Simulation summary

According to GGA-PBEsol, Hg₄TeSO₈ (space group P2) (remark: doubtful: it includes the strain energy of another functional's geometry) has a formation enthalpy of -0.69 eV per atom.

According to GGA-PBEsol, HfTi2Al4 (space group I4/mmm) has a formation enthalpy of -0.39 eV per atom.

At the r²SCAN level, BaCa₄TeSe₄ (space group C2/m) shows a formation enthalpy of -2.22 eV per atom.

At the r²SCAN level, Fe₅Sn (space group P3̄m1) shows a formation enthalpy of 0.05 eV per atom.

At the GGA-PBEsol level, ordered PuSb₀.₇₅P₀.₂₅ (space group Pm3̄m) shows a formation enthalpy of -0.77 eV per atom.

According to r²SCAN, BaSrSeTe (space group R3m) has a formation enthalpy of -2.21 eV per atom.

According to GGA-PBEsol, CdHgMg4S4Se2 (space group Pm) has a formation enthalpy of -1.04 eV per atom.

According to SOGGA, VNi2Te3 (space group P21/m) (remark: doubtful: it includes the strain energy of another functional's geometry) has a formation enthalpy of -0.33 eV per atom.

According to MACE-MPA-0 (machine-learned potential), HfSe₅ (space group Cmcm) (remark: doubtful: it includes the strain energy of another functional's geometry) has a formation enthalpy of -0.63 eV per atom.

At the OFR2 level, LaRhPdGa₂ (space group P4/nmm) (remark: doubtful: it includes the strain energy of another functional's geometry) shows a formation enthalpy of -0.86 eV per atom.

At the optB86b-vdW level, TaNi (space group P4/nmm) (remark: doubtful: it includes the strain energy of another functional's geometry) shows a formation enthalpy of -0.26 eV per atom.

At the LDA level, Ga₂Al₂NP₃ (space group Cm) (remark: doubtful: it includes the strain energy of another functional's geometry) shows a formation enthalpy of -0.60 eV per atom.